PBEsol run on K5Sr3Nb4Mo4O24 in C2 finished: magnetic moment = 0.00 μB per atom
r2SCAN run on VWSn2 in Cmmm finished: magnetic moment = 0.00 μB per atom
r2SCAN run on Ni6AlSi in P4/mmm finished: magnetic moment = 0.15 μB per atom
r2SCAN run on InTa3N6 in R3 finished: magnetic moment = 0.00 μB per atom
r2SCAN run on 1T-Sc2CCl2 finished: magnetic moment = 0.00 μB per atom
r2SCAN run on Nb4Fe4Ge3Si4 in I4/mmm finished: magnetic moment = 0.00 μB per atom
r²SCAN+rVV10 run on NbWS5 in Pm finished: magnetic moment = 0.00 μB per atom
r²SCAN+U+rVV10 run on LaFeSnO5 in C2/c finished: magnetic moment = 0.00 μB per atom
r2SCAN run on ZrMoN in P4/nmm finished: magnetic moment = 0.00 μB per atom
r2SCAN run on Ba3B16O8 in C2 finished: magnetic moment = 0.00 μB per atom
r²SCAN+rVV10 run on ZrSn2O4 in P4/nmm finished: magnetic moment = 0.00 μB per atom
r²SCAN+U run on La11V12O36 in P1 finished: magnetic moment = 0.00 μB per atom
r2SCAN run on LiScO2 in Pnma finished: magnetic moment = 0.00 μB per atom
r2SCAN run on NiAl3Ge3 in Pmm2 finished: magnetic moment = 0.00 μB per atom
r2SCAN run on NaCrP2S6 in P2_1/c finished: magnetic moment = 0.00 μB per atom
r2SCAN run on Mn7C in P2/m finished: magnetic moment = 0.06 μB per atom